* amorphous In0.83Si0.1W0.07O1.66: r2SCAN+rVV10 (remark: a learned potential made the glass) mean Born charge (In) 3.30 e, mean Born charge (O) -2.11 e, mean Born charge (Si) 3.28 e, mean Born charge (W) 6.05 e
* amorphous Se0.53S0.26Ge0.13Te0.08: r2SCAN+rVV10 (remark: a learned potential made the glass) mean Born charge (Ge) 2.44 e, mean Born charge (S) -0.80 e, mean Born charge (Se) -0.32 e, mean Born charge (Te) 0.79 e
* amorphous lanthanum hafnium oxynitride (La0.54Hf0.46O1.368N0.241): r2SCAN+rVV10 (remark: a learned potential made the glass) mean Born charge (Hf) 4.61 e, mean Born charge (La) 4.18 e, mean Born charge (N) -3.17 e, mean Born charge (O) -2.65 e
* amorphous Si91Sr9 oxynitride with 67% N: r2SCAN+rVV10 (remark: a learned potential made the glass) mean Born charge (N) -2.31 e, mean Born charge (O) -1.96 e, mean Born charge (Si) 3.21 e, mean Born charge (Sr) 2.55 e
* amorphous Sb42Se35Te23: r2SCAN+rVV10 (remark: a learned potential made the glass) mean Born charge (Sb) 3.21 e, mean Born charge (Se) -2.52 e, mean Born charge (Te) -1.98 e
* amorphous La0.37Sc0.24Ti0.23Zr0.16O1.69: r2SCAN+rVV10 (remark: a learned potential made the glass) mean Born charge (La) 4.24 e, mean Born charge (O) -2.53 e, mean Born charge (Sc) 3.78 e, mean Born charge (Ti) 4.44 e, mean Born charge (Zr) 5.03 e
* amorphous In75Si25 oxide: r2SCAN+rVV10 (remark: a learned potential made the glass) mean Born charge (In) 3.25 e, mean Born charge (O) -2.01 e, mean Born charge (Si) 3.24 e
* amorphous Si54B23Ca18Al5 oxide: r2SCAN+rVV10 (remark: a learned potential made the glass) mean Born charge (Al) 2.66 e, mean Born charge (B) 2.22 e, mean Born charge (Ca) 2.32 e, mean Born charge (O) -1.65 e, mean Born charge (Si) 3.14 e
* amorphous Si90Zr10 oxynitride with 76% N: r2SCAN+rVV10 (remark: a learned potential made the glass) mean Born charge (N) -2.46 e, mean Born charge (O) -2.09 e, mean Born charge (Si) 3.33 e, mean Born charge (Zr) 4.44 e
* amorphous Zr0.76Ta0.24O2.12: r2SCAN+rVV10 (remark: a learned potential made the glass) mean Born charge (O) -2.56 e, mean Born charge (Ta) 5.95 e, mean Born charge (Zr) 5.26 e
* amorphous indium tungsten oxide (W/(In+W) = 0.08): r2SCAN+rVV10 (remark: a learned potential made the glass) mean Born charge (In) 3.33 e, mean Born charge (O) -2.19 e, mean Born charge (W) 6.07 e
* amorphous silicon magnesium oxynitride (Si0.56Mg0.44O0.654N0.604): r2SCAN+rVV10 (remark: a learned potential made the glass) mean Born charge (Mg) 2.05 e, mean Born charge (N) -2.24 e, mean Born charge (O) -1.92 e, mean Born charge (Si) 3.04 e
* amorphous zinc indium tin oxide (In/(Zn+In+Sn) = 0.14, Sn/(Zn+In+Sn) = 0.08): r2SCAN+rVV10 (remark: a learned potential made the glass) mean Born charge (In) 3.17 e, mean Born charge (O) -2.08 e, mean Born charge (Sn) 3.84 e, mean Born charge (Zn) 2.11 e
* amorphous Si63Ca37 oxynitride with 40% N: r2SCAN+rVV10 (remark: a learned potential made the glass) mean Born charge (Ca) 2.39 e, mean Born charge (N) -2.24 e, mean Born charge (O) -1.93 e, mean Born charge (Si) 3.04 e
* amorphous silicon lanthanum aluminum oxynitride (Si0.76La0.18Al0.06O0.595N0.857): r2SCAN+rVV10 (remark: a learned potential made the glass) mean Born charge (Al) 2.73 e, mean Born charge (La) 4.02 e, mean Born charge (N) -2.42 e, mean Born charge (O) -2.07 e, mean Born charge (Si) 3.18 e
* amorphous Hf89Al11 oxynitride with 5% N: r2SCAN+rVV10 (remark: a learned potential made the glass) mean Born charge (Al) 3.01 e, mean Born charge (Hf) 4.95 e, mean Born charge (N) -3.08 e, mean Born charge (O) -2.47 e